{"compound": "a single Al adatom on bare InAs(110)", "method": "r²SCAN+rVV10", "remark": "a lower site may have been missed; the adatom is metastable, as it's lower once it enters or rearranges the surface", "adatom–As bond length (shortest) at the most stable site [Å]": 2.65, "adatom height at the lowest-energy site, relative to the outermost atom of the clean surface [Å]": 0.31, "Bader charge at the lowest-energy site [e]": 1.02, "size of the adatom's Hirshfeld spin moment at its lowest-energy binding site [Bohr magnetons]": 0.13}